Calculated properties

Within r2SCAN+rVV10, Hf3NbSe8 [R-3m, no. 166] is found to have a shortest Nb–Se bond length of 2.63 Å and a shortest Hf–Se bond length of 2.66 Å.
TiMnGa [P63/mmc, no. 194] was studied in r2SCAN, where its ⟨V_Bader⟩(Ti) equals 11.5 Å³, its ⟨V_Bader⟩(Mn) equals 15.1 Å³ and its ⟨V_Bader⟩(Ga) equals 18.5 Å³.
Ca2Cu4SnGe3 [P-4m2, no. 115] was studied in r2SCAN, where its density of states at the Fermi level with spin-orbit coupling equals 0.35 per eV per atom.
α-La2S3 was studied in r2SCAN+rVV10, where its effective mass of electrons equals 0.62 m_0.